PtFeMn(11-20) (space group P3m1) (5.1-Å-thick slab) was studied in LDA (remark: doubtful), where its average nearest-neighbor distance equals 2.282 angstrom, its distance between the top and bottom atomic planes of the slab equals 4.005 angstrom and its minimum atomic pair distance r_min equals 2.176 angstrom.
A 2D form of orthorhombic tungsten ditelluride (2-layer stack) was studied in PBE+D3(BJ), where its average nearest-neighbor distance equals 2.742 angstrom, its vertical distance between the top and bottom atoms equals 10.99 angstrom and its mean interlayer distance equals 6.823 angstrom.
ZnBeSTe(010) (space group Cm) (3.9-Å-thick slab) was studied in PBEsol, where its average nearest-neighbor distance equals 2.174 angstrom, its distance between the top and bottom atomic planes of the slab equals 3.213 angstrom and its minimum atomic pair distance r_min equals 2.000 angstrom.
Within PBE, SnCu3(0001) (space group P63/mmc) (4.3-Å-thick slab) is found to have an average nearest-neighbor distance of 2.624 angstrom, a distance between the top and bottom atomic planes of the slab of 2.515 angstrom and a minimum atomic pair distance r_min of 2.562 angstrom.
Within PBEsol, BAlAsBi(11-20) (space group R3m) (7.9-Å-thick slab) is found to have an average nearest-neighbor distance of 2.214 angstrom, a distance between the top and bottom atomic planes of the slab of 6.574 angstrom and a minimum atomic pair distance r_min of 2.008 angstrom.
Ti2CSi(100) (space group Imm2) (8.8-Å-thick slab) was studied in PBEsol, where its average nearest-neighbor distance equals 2.087 angstrom, its distance between the top and bottom atomic planes of the slab equals 7.804 angstrom and its minimum atomic pair distance r_min equals 1.904 angstrom.
A 2D form of ordered In0.5Ga0.5S0.5Se0.5 (space group R3m) (1L) was studied in PBE+D3(BJ), where its average nearest-neighbor distance equals 2.508 angstrom, its vertical distance between the top and bottom atoms equals 5.023 angstrom and its a equals 3.817 angstrom.
Within PBE, PtTiSi2(100) (space group Pmn21) (7.1-Å-thick slab) is found to have an average nearest-neighbor distance of 2.427 angstrom, a distance between the top and bottom atomic planes of the slab of 5.623 angstrom and a minimum atomic pair distance r_min of 2.373 angstrom.
ordered Zr0.5Ti0.5Si2(010) (space group Amm2) (3.6-Å-thick slab) was studied in PBEsol, where its average nearest-neighbor distance equals 2.437 angstrom, its distance between the top and bottom atomic planes of the slab equals 2.734 angstrom and its minimum atomic pair distance r_min equals 2.359 angstrom.
Within PBE, WHfO4(101) (space group P4/mmm) (11.6-Å-thick slab) is found to have an average nearest-neighbor distance of 2.086 angstrom, a distance between the top and bottom atomic planes of the slab of 10.53 angstrom and a minimum atomic pair distance r_min of 1.932 angstrom.
Within PBE+D3(BJ), a 2D form of As2Se3 (arsenic selenide) (space group P21/c) (3-layer stack) is found to have an average nearest-neighbor distance of 2.432 angstrom, a vertical distance between the top and bottom atoms of 12.91 angstrom and a mean interlayer distance of 4.869 angstrom.
CsCl-type iron rhodium(110) (4.2-Å-thick slab) was studied in PBEsol, where its average nearest-neighbor distance equals 2.500 angstrom, its distance between the top and bottom atomic planes of the slab equals 2.119 angstrom and its minimum atomic pair distance r_min equals 2.500 angstrom.
ordered Ge0.5Si0.5O2(110) (space group C2221) (10.0-Å-thick slab) was studied in PBEsol, where its average nearest-neighbor distance equals 1.663 angstrom, its distance between the top and bottom atomic planes of the slab equals 6.519 angstrom and its minimum atomic pair distance r_min equals 1.623 angstrom.
Within PBEsol, the (100) facet of LiMnPO4 (lithium manganese phosphate) (space group I-4) (7.2-Å-thick slab) is found to have an average nearest-neighbor distance of 1.653 angstrom, a distance between the top and bottom atomic planes of the slab of 6.657 angstrom and a minimum atomic pair distance r_min of 1.514 angstrom.
GaIn2Sb3(100) (space group Imm2) (9.0-Å-thick slab) was studied in r2SCAN, where its average nearest-neighbor distance equals 2.715 angstrom, its distance between the top and bottom atomic planes of the slab equals 7.468 angstrom and its minimum atomic pair distance r_min equals 2.639 angstrom.
Al3Cu2(10-10) (space group P-3m1) (3.6-Å-thick slab) was studied in PBE, where its average nearest-neighbor distance equals 2.504 angstrom, its distance between the top and bottom atomic planes of the slab equals 2.373 angstrom and its minimum atomic pair distance r_min equals 2.504 angstrom.
SnWO4(100) (space group Cmmm) (13.6-Å-thick slab) was studied in PBEsol, where its average nearest-neighbor distance equals 1.949 angstrom, its distance between the top and bottom atomic planes of the slab equals 14.54 angstrom and its minimum atomic pair distance r_min equals 1.741 angstrom.
A thin film exposing the (10-10) face of ZrN (zirconium nitride) (thickness ≈ 8 Å, W substituted for the outermost Zr) was studied in PBE, where its average nearest-neighbor distance equals 2.186 angstrom, its vertical distance between the top and bottom atoms equals 6.464 angstrom and its shortest interatomic distance between a substituted site and the remainder of the film equals 2.111 angstrom.
Within PBE, Mo2W(001) (space group Fmmm) (20.2-Å-thick slab) is found to have an average nearest-neighbor distance of 2.708 angstrom, a distance between the top and bottom atomic planes of the slab of 17.75 angstrom and a minimum atomic pair distance r_min of 2.667 angstrom.
Within PBE, the (11-20) surface of InGaAsSb (space group R3m) (6.6 Å film) is found to have an average nearest-neighbor distance of 2.612 angstrom, a distance between the top and bottom atomic planes of the slab of 5.250 angstrom and a minimum atomic pair distance r_min of 2.509 angstrom.
GaIn2As3(100) (space group I-4m2) (8.4-Å-thick slab) was studied in PBEsol, where its average nearest-neighbor distance equals 2.542 angstrom, its distance between the top and bottom atomic planes of the slab equals 6.929 angstrom and its minimum atomic pair distance r_min equals 2.446 angstrom.
Within LDA, Al4CuRh(100) (space group I422) (11.9-Å-thick slab) is found to have an average nearest-neighbor distance of 2.474 angstrom, a distance between the top and bottom atomic planes of the slab of 10.41 angstrom and a minimum atomic pair distance r_min of 2.431 angstrom.
A 2D form of ordered Ge0.5Si0.5CrTe3 (space group R3) (4-layer stack) was studied in PBE+D3(BJ), where its average nearest-neighbor distance equals 2.554 angstrom, its vertical distance between the top and bottom atoms equals 23.37 angstrom and its mean interlayer distance equals 6.644 angstrom.
Within PBE, the (100) facet of TiSiO4 (titanium orthosilicate) (space group Cmmm) (9.4-Å-thick slab) is found to have an average nearest-neighbor distance of 1.791 angstrom, a distance between the top and bottom atomic planes of the slab of 8.780 angstrom and a minimum atomic pair distance r_min of 1.699 angstrom.
Within PBE, ordered W0.75Mo0.25(010) (space group Immm) (9.0-Å-thick slab) is found to have an average nearest-neighbor distance of 2.689 angstrom, a distance between the top and bottom atomic planes of the slab of 6.618 angstrom and a minimum atomic pair distance r_min of 2.681 angstrom.
Within PBEsol, Ti2Nb3HfC6(100) (space group C2/m) (6.6-Å-thick slab) is found to have an average nearest-neighbor distance of 2.158 angstrom, a distance between the top and bottom atomic planes of the slab of 4.554 angstrom and a minimum atomic pair distance r_min of 2.103 angstrom.
anatase hafnia(001) (7.9-Å-thick slab) was studied in PBE, where its average nearest-neighbor distance equals 2.068 angstrom, its distance between the top and bottom atomic planes of the slab equals 6.297 angstrom and its minimum atomic pair distance r_min equals 2.061 angstrom.
The (001) surface of Mg (space group Fm-3m) (6.8 Å film) was studied in PBE, where its average nearest-neighbor distance equals 3.119 angstrom, its distance between the top and bottom atomic planes of the slab equals 4.302 angstrom and its minimum atomic pair distance r_min equals 3.119 angstrom.
ordered In0.5Al0.5P0.5As0.5(11-20) (space group P3m1) (6.2-Å-thick slab) was studied in PBE, where its average nearest-neighbor distance equals 2.447 angstrom, its distance between the top and bottom atomic planes of the slab equals 4.841 angstrom and its minimum atomic pair distance r_min equals 2.341 angstrom.
Within PBEsol, the (11-20) surface of Mg3ZnO4 (space group R-3m) (6.0 Å film) is found to have an average nearest-neighbor distance of 1.997 angstrom, a distance between the top and bottom atomic planes of the slab of 4.457 angstrom and a minimum atomic pair distance r_min of 1.973 angstrom.
The (110) facet of ZnCl2 (zinc chloride) (space group I-42d) (9.7-Å-thick slab) was studied in PBEsol, where its average nearest-neighbor distance equals 2.213 angstrom, its distance between the top and bottom atomic planes of the slab equals 9.080 angstrom and its minimum atomic pair distance r_min equals 2.096 angstrom.
Within LDA, the (11-20) surface of Ga2PSb (space group R3m) (4.0 Å film) is found to have an average nearest-neighbor distance of 2.356 angstrom, a distance between the top and bottom atomic planes of the slab of 2.937 angstrom and a minimum atomic pair distance r_min of 2.273 angstrom.